Relaxed structures from a DFT study of In on Si's site at the threading edge (a-type) dislocation in SiC (P63mc)

They can include metastable forms and reference structures, such as a clean host or a free molecule. Learned potentials proposed many of the starting structures, and made any amorphous part.

The defect in the dipole's cell (C240InSi239, net moment 1 μB), relaxed in r2SCAN:
480
Lattice="13.9724 -16.1839 0.0157 16.7774 16.1839 -0.0009 0 0 10.0766" pbc="T T T"
Si 19.748 -5.767 0.013
Si 3.002 -3.27 0.007
Si 8.9 -3.329 0.01
Si 11.85 -3.199 0.009
Si 24.553 -3.044 0.017
Si 9.946 -0.524 0.007
Si 12.962 -0.448 0.007
Si 16.021 -0.395 0.011
Si 26.493 -0.397 0.016
Si 19.159 -0.267 0.048
Si 23.35 -0.272 0.037
Si 4.049 2.105 0.011
Si 7.652 2.096 0.023
Si 10.854 2.241 0.004
Si 9.012 4.909 0.001
Si 21.189 5.201 0.009
Si 16.802 13.047 0.001
Si 4.802 -0.775 0.077
Si 7.108 -0.802 0.112
C 19.734 2.592 1.847
C 14.845 -13.968 1.899
C 13.499 -11.274 1.897
C 16.628 -11.32 1.907
C 10.439 -11.236 1.888
C 9.005 -8.58 1.883
C 12.041 -8.599 1.892
C 15.116 -8.593 1.9
C 18.226 -8.585 1.906
C 21.331 -8.554 1.908
C 7.482 -6.005 1.877
C 10.504 -5.956 1.888
C 13.529 -5.904 1.896
C 16.612 -5.856 1.9
C 19.733 -5.778 1.913
C 22.887 -5.765 1.908
C 5.953 -3.473 1.85
C 8.904 -3.36 1.886
C 3.015 -3.265 1.888
C 11.85 -3.222 1.897
C 14.882 -3.17 1.899
C 18.008 -3.078 1.904
C 21.294 -3.093 1.861
C 24.575 -3.063 1.91
C 7.29 -0.757 1.938
C 4.672 -0.685 1.927
C 1.831 -0.495 1.875
C 10.033 -0.544 1.887
C 12.975 -0.458 1.893
C 15.993 -0.401 1.899
C 26.526 -0.403 1.903
C 29.585 -0.443 1.898
C 19.004 -0.18 1.903
C 23.506 -0.198 1.875
C 4.109 2.092 1.897
C 7.513 2.057 1.904
C 10.786 2.213 1.895
C 13.893 2.295 1.887
C 25.515 2.342 1.881
C 28.519 2.256 1.891
C 16.876 2.384 1.871
C 22.64 2.556 1.851
C 5.821 4.807 1.893
C 8.982 4.881 1.902
C 12.108 4.972 1.893
C 15.163 5.033 1.885
C 18.153 5.116 1.875
C 21.183 5.149 1.883
C 24.214 5.058 1.876
C 10.468 7.669 1.893
C 13.56 7.7 1.889
C 16.607 7.721 1.884
C 19.646 7.698 1.88
C 22.724 7.657 1.879
C 21.195 10.218 1.876
C 18.17 10.333 1.884
C 12.043 10.394 1.889
C 15.129 10.381 1.886
C 16.807 13.032 1.887
C 13.747 13.066 1.888
Si 13.209 -14.86 2.526
Si 11.924 -12.157 2.524
Si 15.018 -12.187 2.523
Si 10.505 -9.482 2.525
Si 13.565 -9.495 2.526
Si 16.667 -9.504 2.526
Si 19.787 -9.519 2.525
Si 5.945 -6.812 2.523
Si 9.002 -6.85 2.524
Si 12.029 -6.834 2.525
Si 15.09 -6.792 2.525
Si 18.202 -6.741 2.527
Si 21.318 -6.693 2.528
Si 7.451 -4.291 2.517
Si 4.444 -4.248 2.516
Si 10.419 -4.207 2.523
Si 13.407 -4.12 2.525
Si 16.502 -4.048 2.525
Si 26.108 -3.993 2.534
Si 19.711 -3.912 2.527
Si 22.903 -3.915 2.527
Si 5.972 -1.774 2.512
Si 8.724 -1.616 2.522
Si 3.185 -1.505 2.533
Si 11.571 -1.438 2.521
Si 14.563 -1.382 2.516
Si 17.67 -1.285 2.506
Si 24.86 -1.274 2.533
Si 27.989 -1.341 2.53
In 21.295 -0.941 2.531
Si 5.72 0.967 2.47
Si 9.292 1.179 2.506
Si 2.37 1.252 2.505
Si 12.447 1.318 2.515
Si 15.486 1.382 2.512
Si 26.928 1.366 2.524
Si 18.426 1.517 2.496
Si 23.963 1.488 2.522
Si 4.211 3.908 2.501
Si 7.424 3.891 2.501
Si 10.598 4.017 2.512
Si 13.686 4.088 2.516
Si 25.665 4.094 2.522
Si 16.705 4.156 2.513
Si 19.676 4.307 2.527
Si 22.683 4.275 2.53
Si 8.929 6.719 2.515
Si 12.034 6.778 2.517
Si 15.099 6.812 2.519
Si 24.242 6.784 2.523
Si 18.124 6.85 2.521
Si 21.18 6.861 2.525
Si 19.659 9.421 2.522
Si 10.468 9.496 2.515
Si 13.576 9.491 2.518
Si 16.631 9.477 2.52
Si 18.258 12.082 2.522
Si 15.242 12.153 2.519
Si 17.055 14.806 2.516
Si 21.179 1.915 2.645
C 5.953 -1.863 4.328
C 13.258 -14.865 4.425
C 11.943 -12.167 4.42
C 15.035 -12.189 4.423
C 10.508 -9.494 4.416
C 13.572 -9.501 4.421
C 16.673 -9.502 4.428
C 19.79 -9.528 4.435
C 9.002 -6.863 4.407
C 5.941 -6.824 4.403
C 12.026 -6.847 4.416
C 15.085 -6.798 4.426
C 18.206 -6.731 4.434
C 21.32 -6.695 4.437
C 4.438 -4.277 4.388
C 7.452 -4.322 4.392
C 10.414 -4.234 4.406
C 13.387 -4.135 4.42
C 16.485 -4.053 4.431
C 26.146 -4.009 4.435
C 19.717 -3.852 4.446
C 22.957 -3.936 4.446
C 8.748 -1.692 4.402
C 3.228 -1.527 4.408
C 11.526 -1.465 4.416
C 14.503 -1.407 4.413
C 28.048 -1.356 4.424
C 17.596 -1.321 4.4
C 24.95 -1.301 4.425
C 5.662 1.051 4.416
C 9.265 1.178 4.423
C 2.408 1.257 4.416
C 12.391 1.307 4.42
C 15.42 1.375 4.416
C 23.986 1.439 4.412
C 26.976 1.353 4.419
C 18.331 1.554 4.404
C 21.155 1.707 4.378
C 4.214 3.918 4.411
C 7.414 3.865 4.415
C 10.582 4.006 4.416
C 13.665 4.074 4.416
C 25.67 4.074 4.416
C 16.682 4.152 4.411
C 22.683 4.238 4.407
C 19.662 4.278 4.404
C 8.922 6.706 4.419
C 12.029 6.767 4.417
C 15.094 6.801 4.413
C 18.119 6.839 4.405
C 21.176 6.845 4.402
C 24.241 6.774 4.408
C 19.657 9.407 4.4
C 10.477 9.484 4.421
C 13.587 9.479 4.416
C 16.639 9.468 4.408
C 15.272 12.141 4.411
C 18.278 12.07 4.401
C 17.108 14.79 4.411
C 21.883 -1.224 4.598
Si 14.874 -13.973 5.047
Si 10.445 -11.255 5.045
Si 13.51 -11.283 5.044
Si 16.634 -11.321 5.04
Si 9.004 -8.593 5.045
Si 12.041 -8.612 5.045
Si 15.116 -8.6 5.044
Si 18.231 -8.584 5.046
Si 21.329 -8.556 5.047
Si 7.478 -6.025 5.043
Si 10.497 -5.975 5.045
Si 13.517 -5.918 5.045
Si 16.605 -5.864 5.046
Si 22.897 -5.765 5.048
Si 19.752 -5.75 5.046
Si 5.949 -3.519 5.047
Si 8.892 -3.416 5.049
Si 3.04 -3.28 5.035
Si 11.82 -3.241 5.044
Si 14.851 -3.186 5.045
Si 24.626 -3.071 5.049
Si 4.784 -0.703 5.002
Si 12.896 -0.47 5.049
Si 26.585 -0.418 5.043
Si 7.5 2.016 5.039
Si 4.107 2.107 5.023
Si 10.753 2.209 5.04
Si 28.55 2.242 5.047
Si 13.841 2.286 5.044
Si 25.527 2.3 5.048
Si 19.741 2.546 5.047
Si 22.626 2.483 5.041
Si 5.819 4.8 5.031
Si 8.969 4.863 5.028
Si 12.092 4.964 5.036
Si 15.144 5.03 5.04
Si 24.213 5.039 5.046
Si 18.148 5.107 5.045
Si 21.183 5.123 5.036
Si 22.72 7.644 5.042
Si 10.466 7.662 5.034
Si 13.559 7.694 5.037
Si 16.608 7.716 5.039
Si 19.647 7.688 5.04
Si 21.193 10.204 5.041
Si 18.18 10.326 5.037
Si 12.058 10.385 5.036
Si 15.143 10.374 5.038
Si 16.841 13.024 5.036
Si 13.786 13.06 5.034
Si 18 -3.094 5.051
Si 21.413 -2.946 5.111
Si 7.26 -1.013 5.096
Si 9.959 -0.56 5.064
Si 1.907 -0.504 5.057
Si 29.647 -0.452 5.053
Si 15.865 -0.385 5.052
Si 23.489 -0.321 5.051
Si 18.656 -0.083 5.129
Si 16.806 2.403 5.055
C 14.864 -13.968 6.941
C 13.504 -11.27 6.934
C 16.626 -11.313 6.936
C 10.443 -11.24 6.93
C 9.008 -8.57 6.924
C 12.041 -8.593 6.931
C 15.115 -8.59 6.937
C 18.231 -8.587 6.944
C 21.332 -8.557 6.946
C 7.483 -5.994 6.917
C 10.495 -5.942 6.926
C 13.52 -5.898 6.934
C 16.61 -5.856 6.943
C 19.743 -5.761 6.944
C 22.876 -5.745 6.948
C 5.95 -3.497 6.908
C 3.035 -3.278 6.905
C 8.868 -3.347 6.915
C 11.815 -3.217 6.927
C 14.86 -3.167 6.934
C 18 -3.08 6.946
C 24.585 -3.061 6.95
C 5.128 -0.784 6.876
C 6.768 -0.807 6.89
C 2.031 -0.509 6.939
C 9.806 -0.548 6.942
C 12.871 -0.466 6.934
C 15.911 -0.411 6.931
C 26.599 -0.415 6.933
C 29.675 -0.45 6.941
C 18.946 -0.314 6.905
C 23.566 -0.323 6.935
C 4.107 2.111 6.926
C 7.587 2.088 6.937
C 10.799 2.228 6.935
C 13.88 2.293 6.934
C 25.526 2.314 6.931
C 28.543 2.251 6.935
C 16.869 2.367 6.935
C 19.746 2.579 6.906
C 22.637 2.559 6.901
C 5.83 4.79 6.932
C 8.996 4.897 6.924
C 12.112 4.984 6.928
C 15.166 5.034 6.927
C 18.159 5.121 6.921
C 24.213 5.068 6.923
C 21.183 5.18 6.903
C 10.469 7.679 6.929
C 13.564 7.706 6.928
C 16.611 7.729 6.922
C 19.645 7.714 6.915
C 22.724 7.677 6.917
C 21.193 10.226 6.914
C 18.177 10.341 6.917
C 12.047 10.399 6.931
C 15.139 10.388 6.925
C 16.84 13.035 6.92
C 13.769 13.069 6.925
C 21.293 -2.909 7.002
Si 4.574 -2.492 7.546
Si 16.519 -13.114 7.569
Si 13.356 -13.048 7.567
Si 11.993 -10.365 7.565
Si 15.082 -10.393 7.565
Si 18.227 -10.439 7.567
Si 8.971 -10.305 7.566
Si 7.49 -7.707 7.564
Si 10.524 -7.697 7.565
Si 13.568 -7.69 7.564
Si 16.66 -7.678 7.566
Si 19.772 -7.625 7.566
Si 22.874 -7.593 7.57
Si 5.954 -5.179 7.564
Si 8.961 -5.092 7.568
Si 11.968 -5.002 7.564
Si 15.023 -4.969 7.564
Si 18.132 -4.901 7.566
Si 24.478 -4.862 7.57
Si 21.302 -4.803 7.578
Si 7.338 -2.544 7.57
Si 10.244 -2.329 7.565
Si 13.256 -2.258 7.563
Si 16.331 -2.208 7.564
Si 26.243 -2.186 7.569
Si 19.516 -2.098 7.568
Si 23.066 -2.075 7.586
Si 3.752 0.339 7.567
Si 8.086 0.336 7.587
Si 0.555 0.445 7.56
Si 11.232 0.452 7.57
Si 14.29 0.515 7.571
Si 25.167 0.549 7.571
Si 28.205 0.482 7.569
Si 17.284 0.608 7.586
Si 20.129 0.896 7.55
Si 22.345 0.858 7.551
Si 5.838 2.923 7.569
Si 9.127 3.091 7.558
Si 12.28 3.194 7.562
Si 27.078 3.18 7.566
Si 15.32 3.262 7.569
Si 24.139 3.336 7.561
Si 18.258 3.392 7.564
Si 21.201 3.487 7.552
Si 7.388 5.768 7.553
Si 10.521 5.86 7.555
Si 13.613 5.921 7.559
Si 16.641 5.979 7.561
Si 19.66 6 7.562
Si 22.718 5.964 7.563
Si 21.187 8.516 7.561
Si 12.016 8.6 7.556
Si 15.093 8.618 7.558
Si 18.139 8.598 7.558
Si 19.723 11.162 7.557
Si 13.625 11.291 7.556
Si 16.696 11.267 7.556
Si 18.416 13.903 7.555
Si 15.371 13.962 7.554
C 8.96 -10.297 9.446
C 7.493 -7.691 9.444
C 5.958 -5.149 9.435
C 4.518 -2.478 9.429
C 7.396 -2.502 9.436
C 3.563 0.367 9.435
C 8.286 0.374 9.443
C 20.41 0.891 9.437
C 22.045 0.874 9.437
C 24.107 3.342 9.43
C 18.298 3.392 9.429
C 21.203 3.538 9.418
C 16.655 5.983 9.445
C 19.663 6.017 9.44
C 22.722 5.983 9.44
C 21.192 8.528 9.442
C 18.135 8.605 9.446
C 19.709 11.168 9.446
C 16.68 11.276 9.45
C 18.367 13.914 9.447
C 15.323 13.97 9.449
C 14.431 -15.725 9.459
C 16.491 -13.105 9.472
C 13.321 -13.036 9.461
C 11.982 -10.354 9.456
C 15.073 -10.384 9.466
C 18.228 -10.442 9.473
C 10.527 -7.688 9.452
C 13.571 -7.678 9.461
C 16.665 -7.671 9.467
C 19.771 -7.62 9.472
C 8.979 -5.074 9.45
C 11.985 -4.984 9.458
C 15.041 -4.953 9.463
C 18.145 -4.886 9.469
C 24.463 -4.857 9.472
C 21.303 -4.816 9.464
C 10.296 -2.304 9.454
C 13.308 -2.239 9.459
C 16.38 -2.187 9.465
C 26.195 -2.179 9.47
C 19.56 -2.069 9.482
C 23.006 -2.079 9.492
C 11.346 0.474 9.451
C 14.393 0.529 9.459
C 28.124 0.494 9.461
C 17.449 0.604 9.456
C 25.042 0.569 9.454
C 5.845 2.88 9.467
C 9.163 3.105 9.466
C 12.325 3.207 9.458
C 27.043 3.196 9.45
C 15.369 3.273 9.45
C 7.391 5.767 9.46
C 10.534 5.868 9.459
C 13.629 5.93 9.453
C 8.903 8.59 9.458
C 12.015 8.606 9.455
C 15.092 8.624 9.45
C 13.607 11.298 9.452
Si 14.814 -13.963 10.086
Si 13.485 -11.264 10.084
Si 16.611 -11.309 10.087
Si 10.425 -11.23 10.082
Si 9.001 -8.563 10.082
Si 12.038 -8.586 10.083
Si 15.112 -8.583 10.084
Si 18.231 -8.585 10.085
Si 21.332 -8.552 10.087
Si 7.483 -5.972 10.082
Si 10.504 -5.934 10.083
Si 13.532 -5.886 10.082
Si 16.622 -5.845 10.082
Si 22.875 -5.748 10.088
Si 5.95 -3.433 10.065
Si 14.895 -3.151 10.083
Si 18.033 -3.063 10.084
Si 21.3 -2.959 10.085
Si 1.899 -0.497 10.069
Si 29.589 -0.439 10.088
Si 13.938 2.307 10.079
Si 25.474 2.327 10.079
Si 28.492 2.259 10.083
Si 16.937 2.38 10.072
Si 19.823 2.572 10.059
Si 22.579 2.552 10.063
Si 5.831 4.788 10.07
Si 12.132 4.996 10.077
Si 15.187 5.047 10.076
Si 18.184 5.125 10.075
Si 24.196 5.067 10.077
Si 10.475 7.686 10.074
Si 13.567 7.717 10.075
Si 16.615 7.734 10.077
Si 19.649 7.729 10.081
Si 22.728 7.689 10.081
Si 21.197 10.248 10.079
Si 18.166 10.346 10.079
Si 12.035 10.411 10.073
Si 15.126 10.397 10.075
Si 13.732 13.083 10.075

The defect in the dipole's cell (C240InSi239, charge -1), relaxed in r2SCAN:
480
Lattice="13.9724 -16.1839 0.0157 16.7774 16.1839 -0.0009 0 0 10.0766" pbc="T T T"
Si 7.485 -5.967 0.007
Si 19.745 -5.775 0.014
Si 22.867 -5.75 0.015
Si 2.998 -3.269 0.007
Si 8.903 -3.325 0.011
Si 11.858 -3.197 0.01
Si 14.905 -3.153 0.008
Si 18.037 -3.068 0.013
Si 24.535 -3.044 0.016
Si 9.957 -0.524 0.007
Si 12.983 -0.452 0.008
Si 16.049 -0.4 0.014
Si 26.471 -0.398 0.017
Si 19.161 -0.265 0.043
Si 23.331 -0.269 0.042
Si 4.047 2.102 0.01
Si 7.663 2.093 0.024
Si 10.873 2.236 0.004
Si 9.021 4.904 0.002
Si 21.19 5.206 0.01
Si 18.161 10.347 0.002
Si 16.793 13.047 0.001
Si 4.8 -0.775 0.077
Si 7.109 -0.8 0.112
C 19.736 2.605 1.834
C 22.654 2.578 1.837
C 14.838 -13.971 1.899
C 13.496 -11.276 1.897
C 16.626 -11.326 1.908
C 10.437 -11.234 1.888
C 9.008 -8.572 1.883
C 12.041 -8.598 1.893
C 15.115 -8.598 1.901
C 18.225 -8.595 1.907
C 21.332 -8.561 1.91
C 7.483 -5.999 1.878
C 10.506 -5.951 1.888
C 13.53 -5.906 1.897
C 16.612 -5.863 1.902
C 19.73 -5.792 1.913
C 22.88 -5.766 1.914
C 5.951 -3.472 1.851
C 8.904 -3.355 1.887
C 3.01 -3.264 1.888
C 11.855 -3.221 1.897
C 14.888 -3.175 1.899
C 18.014 -3.09 1.906
C 21.282 -3.103 1.861
C 24.557 -3.063 1.908
C 7.287 -0.755 1.94
C 4.667 -0.688 1.926
C 1.822 -0.497 1.876
C 10.04 -0.544 1.888
C 12.991 -0.463 1.894
C 16.017 -0.411 1.904
C 26.502 -0.406 1.908
C 29.57 -0.445 1.9
C 19.018 -0.186 1.883
C 23.473 -0.2 1.88
C 4.108 2.088 1.896
C 7.523 2.055 1.905
C 10.803 2.211 1.895
C 13.915 2.288 1.887
C 25.507 2.343 1.879
C 28.51 2.255 1.891
C 16.902 2.373 1.874
C 5.824 4.8 1.894
C 8.99 4.877 1.902
C 12.119 4.969 1.893
C 15.176 5.027 1.885
C 18.157 5.12 1.873
C 24.218 5.072 1.875
C 21.186 5.158 1.882
C 10.47 7.668 1.895
C 13.563 7.699 1.889
C 16.606 7.724 1.883
C 19.645 7.704 1.88
C 22.725 7.665 1.879
C 21.193 10.223 1.876
C 18.165 10.336 1.884
C 12.036 10.395 1.89
C 15.123 10.383 1.886
C 16.798 13.033 1.888
C 13.733 13.066 1.888
Si 13.198 -14.862 2.526
Si 11.918 -12.159 2.524
Si 15.014 -12.19 2.523
Si 10.504 -9.479 2.525
Si 13.564 -9.496 2.526
Si 16.666 -9.51 2.527
Si 19.789 -9.525 2.526
Si 5.944 -6.806 2.524
Si 9.004 -6.843 2.525
Si 12.03 -6.832 2.526
Si 15.091 -6.794 2.527
Si 18.2 -6.749 2.529
Si 21.313 -6.698 2.531
Si 7.452 -4.286 2.518
Si 4.44 -4.245 2.517
Si 10.422 -4.201 2.524
Si 13.414 -4.118 2.527
Si 16.507 -4.049 2.529
Si 26.089 -3.988 2.534
Si 19.699 -3.926 2.531
Si 22.882 -3.908 2.532
Si 5.97 -1.775 2.512
Si 8.727 -1.609 2.523
Si 3.179 -1.505 2.533
Si 11.585 -1.436 2.523
Si 14.589 -1.384 2.525
Si 17.71 -1.293 2.535
Si 24.815 -1.272 2.535
Si 27.964 -1.341 2.53
In 21.261 -0.947 2.51
Si 5.728 0.961 2.469
Si 9.312 1.182 2.507
Si 2.364 1.25 2.505
Si 12.474 1.313 2.516
Si 15.519 1.369 2.519
Si 26.912 1.364 2.524
Si 18.462 1.501 2.514
Si 23.947 1.489 2.519
Si 4.212 3.903 2.5
Si 7.432 3.888 2.501
Si 10.611 4.014 2.512
Si 13.703 4.078 2.516
Si 16.723 4.14 2.515
Si 25.659 4.097 2.52
Si 19.68 4.308 2.527
Si 22.687 4.287 2.53
Si 8.932 6.715 2.516
Si 12.038 6.775 2.517
Si 15.103 6.804 2.518
Si 18.123 6.85 2.521
Si 24.244 6.795 2.523
Si 21.18 6.867 2.525
Si 19.655 9.424 2.522
Si 10.461 9.499 2.517
Si 13.57 9.491 2.518
Si 16.626 9.477 2.52
Si 18.251 12.083 2.522
Si 15.229 12.155 2.519
Si 17.041 14.806 2.516
Si 21.188 1.94 2.625
C 5.954 -1.86 4.329
C 21.188 1.824 4.343
C 13.244 -14.866 4.425
C 11.937 -12.168 4.42
C 15.03 -12.193 4.424
C 10.507 -9.491 4.416
C 13.569 -9.503 4.422
C 16.67 -9.51 4.429
C 19.791 -9.534 4.435
C 9.005 -6.853 4.407
C 5.941 -6.813 4.404
C 12.026 -6.845 4.417
C 15.083 -6.803 4.427
C 18.199 -6.748 4.436
C 21.313 -6.7 4.439
C 4.434 -4.271 4.389
C 7.453 -4.315 4.393
C 10.417 -4.226 4.407
C 13.39 -4.134 4.422
C 16.48 -4.059 4.434
C 26.114 -3.993 4.437
C 19.681 -3.896 4.449
C 8.754 -1.684 4.404
C 3.22 -1.525 4.409
C 11.548 -1.462 4.418
C 14.553 -1.404 4.42
C 27.997 -1.351 4.425
C 17.705 -1.31 4.426
C 24.815 -1.283 4.428
C 5.66 1.047 4.414
C 9.284 1.179 4.423
C 2.4 1.256 4.416
C 12.42 1.302 4.42
C 15.465 1.352 4.415
C 26.956 1.354 4.418
C 18.434 1.461 4.409
C 23.962 1.452 4.411
C 4.214 3.914 4.411
C 7.421 3.863 4.415
C 10.595 4.003 4.416
C 13.681 4.064 4.415
C 16.71 4.117 4.412
C 25.665 4.079 4.415
C 19.666 4.3 4.404
C 22.696 4.283 4.406
C 8.925 6.703 4.419
C 12.03 6.767 4.417
C 15.099 6.791 4.414
C 18.116 6.845 4.405
C 24.247 6.795 4.407
C 21.176 6.862 4.402
C 19.653 9.415 4.401
C 10.461 9.499 4.422
C 13.578 9.482 4.417
C 16.631 9.472 4.409
C 15.254 12.148 4.412
C 18.268 12.076 4.402
C 17.087 14.792 4.412
C 22.899 -3.881 4.451
C 21.288 -1.055 4.691
Si 14.864 -13.976 5.047
Si 10.441 -11.253 5.045
Si 13.506 -11.286 5.044
Si 16.631 -11.326 5.04
Si 9.008 -8.581 5.045
Si 12.041 -8.61 5.045
Si 15.115 -8.603 5.045
Si 18.228 -8.591 5.047
Si 21.331 -8.558 5.048
Si 7.479 -6.017 5.044
Si 10.5 -5.967 5.045
Si 13.52 -5.916 5.046
Si 16.604 -5.866 5.048
Si 19.738 -5.762 5.048
Si 22.872 -5.737 5.049
Si 5.947 -3.515 5.047
Si 8.895 -3.41 5.05
Si 3.033 -3.278 5.036
Si 11.829 -3.238 5.045
Si 14.86 -3.184 5.046
Si 17.995 -3.089 5.05
Si 4.782 -0.703 5.002
Si 12.94 -0.477 5.047
Si 15.993 -0.421 5.038
Si 26.517 -0.41 5.041
Si 19.178 -0.259 5.049
Si 23.294 -0.277 5.05
Si 7.518 2.017 5.041
Si 4.106 2.105 5.022
Si 10.78 2.205 5.04
Si 28.535 2.241 5.046
Si 13.886 2.269 5.042
Si 16.891 2.329 5.046
Si 25.51 2.301 5.048
Si 22.64 2.54 5.04
Si 19.746 2.559 5.039
Si 5.823 4.795 5.031
Si 8.981 4.86 5.028
Si 12.108 4.958 5.035
Si 15.169 5.006 5.038
Si 18.151 5.107 5.043
Si 21.183 5.139 5.034
Si 24.22 5.063 5.047
Si 10.465 7.667 5.034
Si 13.563 7.689 5.037
Si 16.606 7.716 5.039
Si 19.643 7.693 5.039
Si 22.72 7.654 5.042
Si 21.19 10.209 5.041
Si 18.173 10.329 5.037
Si 12.044 10.394 5.037
Si 15.133 10.378 5.038
Si 16.827 13.026 5.037
Si 13.76 13.064 5.035
Si 24.574 -3.057 5.052
Si 21.285 -2.904 5.101
Si 7.263 -1.006 5.095
Si 9.977 -0.56 5.065
Si 1.894 -0.504 5.056
Si 29.617 -0.451 5.052
C 14.856 -13.971 6.941
C 13.501 -11.273 6.934
C 16.625 -11.319 6.936
C 10.441 -11.238 6.93
C 9.011 -8.562 6.925
C 12.041 -8.593 6.931
C 15.114 -8.595 6.938
C 18.23 -8.596 6.945
C 21.333 -8.564 6.947
C 7.484 -5.988 6.918
C 10.497 -5.937 6.927
C 13.522 -5.9 6.936
C 16.61 -5.863 6.945
C 19.74 -5.773 6.947
C 22.87 -5.746 6.948
C 5.949 -3.494 6.908
C 3.03 -3.275 6.906
C 8.87 -3.342 6.916
C 11.82 -3.216 6.929
C 14.866 -3.173 6.938
C 5.126 -0.783 6.876
C 6.771 -0.806 6.89
C 2.02 -0.51 6.938
C 9.818 -0.547 6.942
C 12.892 -0.471 6.934
C 29.655 -0.451 6.94
C 15.941 -0.428 6.925
C 26.569 -0.417 6.93
C 18.971 -0.329 6.922
C 23.513 -0.326 6.925
C 4.104 2.108 6.926
C 7.598 2.086 6.937
C 10.817 2.224 6.935
C 28.533 2.249 6.934
C 13.902 2.283 6.932
C 16.897 2.343 6.929
C 25.517 2.315 6.929
C 19.757 2.586 6.903
C 22.644 2.577 6.901
C 5.833 4.784 6.932
C 9.005 4.892 6.924
C 12.123 4.979 6.927
C 15.178 5.024 6.926
C 18.163 5.122 6.92
C 24.217 5.082 6.923
C 21.186 5.191 6.902
C 10.471 7.677 6.929
C 13.567 7.703 6.928
C 16.61 7.73 6.922
C 19.643 7.72 6.915
C 22.725 7.686 6.917
C 21.191 10.231 6.914
C 18.172 10.344 6.917
C 12.04 10.4 6.932
C 15.133 10.39 6.925
C 16.83 13.036 6.921
C 13.754 13.071 6.926
C 18.004 -3.091 6.952
C 24.565 -3.059 6.954
C 21.279 -2.925 7.004
Si 4.572 -2.491 7.547
Si 21.201 3.495 7.549
Si 13.348 -13.051 7.567
Si 16.515 -13.118 7.569
Si 11.991 -10.365 7.565
Si 15.081 -10.396 7.565
Si 18.228 -10.445 7.567
Si 8.972 -10.297 7.567
Si 7.491 -7.702 7.564
Si 10.527 -7.692 7.566
Si 13.569 -7.69 7.565
Si 16.661 -7.682 7.567
Si 19.772 -7.63 7.567
Si 5.953 -5.177 7.565
Si 8.964 -5.087 7.569
Si 11.972 -5 7.565
Si 15.027 -4.971 7.566
Si 18.133 -4.902 7.568
Si 24.467 -4.861 7.571
Si 21.296 -4.804 7.579
Si 7.339 -2.541 7.57
Si 10.252 -2.327 7.565
Si 13.269 -2.26 7.563
Si 16.345 -2.212 7.564
Si 26.221 -2.189 7.568
Si 19.513 -2.086 7.584
Si 23.032 -2.082 7.587
Si 3.747 0.337 7.566
Si 8.096 0.334 7.587
Si 0.542 0.443 7.559
Si 11.255 0.447 7.569
Si 14.329 0.499 7.563
Si 25.133 0.545 7.56
Si 28.182 0.479 7.566
Si 17.346 0.565 7.557
Si 20.123 0.897 7.562
Si 22.328 0.881 7.562
Si 5.843 2.919 7.569
Si 9.143 3.086 7.558
Si 12.304 3.185 7.559
Si 15.351 3.241 7.56
Si 27.069 3.18 7.565
Si 24.14 3.349 7.561
Si 18.266 3.385 7.559
Si 7.394 5.763 7.553
Si 10.531 5.856 7.554
Si 13.626 5.913 7.557
Si 16.647 5.975 7.56
Si 19.66 6.002 7.56
Si 22.719 5.972 7.562
Si 21.186 8.519 7.561
Si 8.902 8.59 7.553
Si 12.017 8.599 7.556
Si 15.093 8.617 7.558
Si 18.136 8.6 7.558
Si 19.719 11.164 7.558
Si 13.616 11.291 7.556
Si 16.69 11.268 7.556
Si 18.408 13.902 7.555
Si 15.357 13.961 7.554
C 8.963 -10.289 9.446
C 7.495 -7.685 9.444
C 5.958 -5.146 9.436
C 4.515 -2.478 9.43
C 7.396 -2.501 9.437
C 3.557 0.363 9.435
C 8.292 0.371 9.443
C 17.465 0.597 9.445
C 25.023 0.569 9.448
C 20.414 0.9 9.445
C 22.043 0.887 9.445
C 27.038 3.198 9.449
C 15.388 3.265 9.447
C 18.304 3.396 9.424
C 24.111 3.354 9.427
C 21.206 3.547 9.414
C 16.659 5.984 9.444
C 19.665 6.023 9.439
C 22.724 5.991 9.439
C 21.192 8.532 9.442
C 15.092 8.625 9.45
C 18.134 8.608 9.445
C 19.706 11.17 9.447
C 16.675 11.277 9.45
C 18.36 13.913 9.447
C 15.313 13.969 9.45
C 14.42 -15.728 9.459
C 16.487 -13.111 9.472
C 13.315 -13.039 9.461
C 18.228 -10.451 9.473
C 11.981 -10.354 9.457
C 15.072 -10.389 9.466
C 10.529 -7.683 9.453
C 13.572 -7.68 9.462
C 16.666 -7.678 9.469
C 19.771 -7.631 9.473
C 8.981 -5.07 9.451
C 11.988 -4.984 9.459
C 15.044 -4.958 9.464
C 18.146 -4.895 9.471
C 24.455 -4.859 9.473
C 21.297 -4.825 9.466
C 10.3 -2.304 9.455
C 13.315 -2.243 9.46
C 16.389 -2.196 9.467
C 26.181 -2.181 9.47
C 19.562 -2.079 9.493
C 22.988 -2.079 9.494
C 11.359 0.469 9.452
C 14.413 0.52 9.457
C 28.108 0.491 9.461
C 5.848 2.874 9.466
C 9.174 3.1 9.466
C 12.342 3.202 9.457
C 7.395 5.759 9.461
C 10.542 5.865 9.459
C 13.639 5.926 9.452
C 8.903 8.586 9.459
C 12.016 8.605 9.456
C 13.601 11.298 9.452
Si 14.806 -13.967 10.086
Si 13.482 -11.266 10.084
Si 16.61 -11.314 10.087
Si 10.423 -11.228 10.082
Si 9.004 -8.557 10.083
Si 12.039 -8.584 10.083
Si 15.113 -8.586 10.084
Si 18.231 -8.592 10.085
Si 21.333 -8.557 10.087
Si 10.507 -5.93 10.084
Si 13.536 -5.886 10.084
Si 16.625 -5.849 10.085
Si 5.949 -3.432 10.066
Si 21.283 -2.964 10.087
Si 1.89 -0.499 10.069
Si 29.573 -0.441 10.089
Si 13.962 2.297 10.077
Si 25.464 2.328 10.077
Si 28.482 2.257 10.082
Si 16.959 2.363 10.071
Si 19.827 2.577 10.057
Si 22.582 2.565 10.06
Si 5.834 4.782 10.071
Si 12.144 4.99 10.076
Si 15.199 5.037 10.075
Si 18.188 5.122 10.074
Si 24.198 5.076 10.077
Si 10.477 7.684 10.075
Si 13.57 7.713 10.075
Si 16.615 7.733 10.077
Si 19.648 7.731 10.081
Si 22.729 7.694 10.081
Si 21.195 10.25 10.08
Si 12.028 10.411 10.074
Si 15.12 10.397 10.076
Si 13.718 13.083 10.075
